Simulation summary

## MgZn<sub>5</sub>S<sub>2</sub>Se<sub>4</sub> [Cm, No. 8], -1.5% uniaxial strain along [001]
MACE-MPA-0 (machine-learned potential) results
volume: 22.9 Å³ per atom